DFT results

Sr3Pd2Sb4 [C2/m] by r2SCAN+rVV10 => Vzz(Pd) -5.68 ×10²¹ V/m², (Vxx − Vyy)/Vzz at the Pd site 0.95, Pd quadrupolar coupling constant CQ (absolute value) 90.7 MHz, maximum palladium nuclear quadrupole resonance (NQR) frequency 24.2 MHz
Li2PbUO6 [R3] by DFT-r2SCAN => Vzz(Pb) -0.39 ×10²¹ V/m², (Vxx − Vyy)/Vzz at the Pb site 0.00, Vzz(U) -11.6 ×10²¹ V/m², (Vxx − Vyy)/Vzz at the U site 0.00
BaYCuO3 [Cmcm] by DFT-r2SCAN => Vzz(Cu) -12.1 ×10²¹ V/m², (Vxx − Vyy)/Vzz at the Cu site 0.24, Cu quadrupolar coupling constant CQ (absolute value) 64.6 MHz, maximum copper nuclear quadrupole resonance (NQR) frequency 32.6 MHz
Cu4(NH3)(CN2)2 [P6_3mc] by DFT-r2SCAN => Vzz(H) 3.35 ×10²¹ V/m², (Vxx − Vyy)/Vzz at the H site 0.08, H quadrupolar coupling constant CQ (absolute value) 0.231 MHz, maximum hydrogen nuclear quadrupole resonance (NQR) frequency 0.178 MHz